Simulation summary

| compound | space group | system | theory | result |
|---|---|---|---|---|
| AlN | P6₃mc | lattice Al atom given an initial recoil energy, B4 (wurtzite) structure, knock-on atom with 4 bonds to N, 192-atom box at 0 K, impulse about 3° from directly away from one first neighbour and 67° from directly towards a first neighbour, at 72° to the c axis, Al atom at forward distance 4.2 Å and lateral offset 1.3 Å, one simulation with 29.7 eV initial kinetic energy | r2SCAN molecular dynamics | recoil atom displacement after 37.07 fs 3.21 Å; recoil atom displacement after 54.05 fs 3.33 Å; recoil atom displacement after 81.15 fs 3.41 Å; recoil atom displacement after 120.1 fs 3.71 Å; recoil atom displacement after 180.5 fs 3.88 Å; recoil atom displacement after 271.73 fs 3.99 Å |
| GaAs | F-43m | recoiling As atom, bonded to 4 Ga, 144-atom cell at 0 K, kicked along [-0.2 -1 -0.57], 29° from pointing at a bonded neighbour, on a line that passes 1.2 Å from the Ga atom 2.1 Å ahead, one trajectory after a recoil of 22.6 eV | r2SCAN molecular dynamics | recoil atom displacement after 59.73 fs 2.85 Å; recoil atom displacement after 89.58 fs 3.08 Å; recoil atom displacement after 133.91 fs 3.08 Å; recoil atom displacement after 201.41 fs 3.23 Å; recoil atom displacement after 306.41 fs 3.38 Å; recoil atom displacement after 454.83 fs 2.60 Å |